MgPb2Se4Zn (Pm), constrained to the Pb2CdZnSe4 lattice | DFT-r2SCAN | direction-averaged hole mass m_h (harmonic mean) 0.697 m0
MoNbTe4 (Amm2), under uniaxial strain of +1.6% in the [100] direction, other dimensions fixed | r²SCAN+rVV10 | density of states within about 0.2 eV of the Fermi energy 0.527 states/eV per atom | energy difference ΔE with respect to the unstrained lattice 2.288 meV atom⁻¹ | uniaxial tensile stress (negative in compression) 1.834 GPa
Ge2N3P (P2_1) | DD-RSH-CAM | calculated minimum direct band gap 2.460 eV | optical transition energy (median) 5.831 eV
wurtzite-stannite Cu2Se4SiZn | DFT-PBEsol | optical transition energy (median) 4.194 eV